DFT results

Compound & Space group & System & Theory & Workfunction [eV] \\
\hline
ScHfZnIn & P4mm & (110) facet, 6.7 Å slab & GGA-PBEsol & 3.94 \\